First-principles data

Calculations on a cubic PdAl$_2$(111) slab (#225) (17.2 Å film) with MS2 yield a workfunction of 4.1 eV. Calculations on the (100) face of orthorhombic InBAlAs₃ (Imm2) (slab thickness = 9.6 Å) with PBEsol yield a workfunction of 4.7 eV. With LDA, we obtain for a C40 NbSi$_2$(0001) slab (6.6 Å film) a workfunction of 4.3 eV. As measured, NbSi2 (P6222) has a work function of 4.18 eV (298 K). Calculations on a cubic CeS(110) slab (#225) (16.1 Å film) with PBE yield a workfunction of 2.4 eV. In the lab, CeS (phase not stated) shows a work function of 3.66 eV (1500 K, thermionic emission). With PBE, we obtain for the (001) surface of tetragonal WSi2 (I4/mmm) (15.6 Å film) a workfunction of 4.5 eV. When WSi2 (I4/mmm) is measured, the work function is 4.7 eV (300 K). Calculations on a β-SbO$_2$(001) slab (#15) (11.7 Å film) with PBEsol yield a workfunction of 6.4 eV. Calculations on a (100)-oriented slab of PaSb$_2$ (about 9 Å thick, with Pb for the outermost Sb) with PBEsol yield a workfunction of 3.9 eV. With PBEsol, we obtain for a neutral vacancy on the S sublattice in a sheet of VS$_2$ (36-atom cell) (remark: doubtful) a workfunction of 5.2 eV. Calculations on a rhombohedral AlTaCSi(11$\bar{2}$0) slab (#160) (9.2 Å film) with revPBE yield a workfunction of 4.0 eV. Calculations on an orthorhombic PtSi(010) slab (#62) (5.5 Å film) with r²SCAN+SOC yield a workfunction of 4.9 eV. In the lab, PtSi (Pnma) shows a work function of 4.97 eV. Calculations on the (110) surface of PtNiSi2 (P4mm) (6.9 Å film) with r2SCAN (remark: doubtful) yield a workfunction of 5.0 eV. Calculations on the (110) surface of LiRh2As (Fm-3m) (4.1 Å film) with BLYP yield a workfunction of 3.7 eV. With PBE, we obtain for a C54 TiGe$_2$(001) slab (#70) (6.6 Å film) a workfunction of 4.0 eV. Calculations on a (100) film of Fe2Co5 (about 8 Å thick ({310} on the underlying cubic axes)) with PW91 yield a workfunction of 4.3 eV. With PBE, we obtain for a (100)-oriented slab of YScN$_2$ (about 8 Å thick ({110} on the underlying cubic axes), with La for the outermost Y) a workfunction of 2.5 eV. With PBEsol, we obtain for a tetragonal IrPd(110) slab (#123) (7.8 Å film) a workfunction of 5.4 eV. With PBEsol, we obtain for the (100) surface of Be3Ni (I4/mmm) (6.3 Å film) a workfunction of 4.8 eV. With LDA, we obtain for a (110) film of RhAl (about 8 Å thick, with Fe for the outermost Al) a workfunction of 4.9 eV. With PBEsol, we obtain for an orthorhombic TiNb$_2$N$_3$(010) slab (#63) (7.6 Å film) a workfunction of 3.8 eV. With LDA, we obtain for a hexagonal TiS(11$\bar{2}$0) slab (#187) (9.7 Å film) a workfunction of 3.9 eV. Calculations on a (110)-oriented slab of KHg$_2$ (about 11 Å thick, with Cd for the outermost Hg) with r2SCAN yield a workfunction of 2.8 eV. Calculations on a (111)-oriented slab of NbCd$_3$ (about 12 Å thick) with r2SCAN yield a workfunction of 4.1 eV. With LDA, we obtain for a cubic RuTi(110) slab (#221) (6.4 Å film) a workfunction of 4.9 eV. Calculations on the (0001) surface of CoCu2 (P-3m1) (6.3 Å film) with PBE yield a workfunction of 4.9 eV. With SCAN, we obtain for an inverse Heusler Mn$_2$CoAl(110) slab (6.0 Å film) (remark: doubtful) a workfunction of 4.6 eV. Calculations on a tetragonal RuFe$_2$Ni(110) slab (#123) (6.3 Å film) with r2SCAN yield a workfunction of 4.8 eV. Calculations on an orthorhombic FeNiB(010) slab (#46) (5.0 Å film) with vdW-DF-cx yield a workfunction of 3.8 eV. With rVV10, we obtain for Ge-site Sb in a sheet of Al$_2$GeI$_2$ (1 in 7) a workfunction of 4.8 eV. Calculations on the (001) surface of CoWP (Pnma) (13.4 Å film) with r2SCAN yield a workfunction of 4.3 eV. With PBEsol, we obtain for a rhombohedral PtAuIn$_4$(11$\bar{2}$0) slab (#166) (7.0 Å film) a workfunction of 4.3 eV. Calculations on an orthorhombic NbW$_2$Mo$_3$(010) slab (#38) (6.8 Å film) with PBEsol yield a workfunction of 4.5 eV. With r2SCAN, we obtain for a tetragonal RuCoGa$_2$(110) slab (#123) (8.2 Å film) a workfunction of 4.8 eV.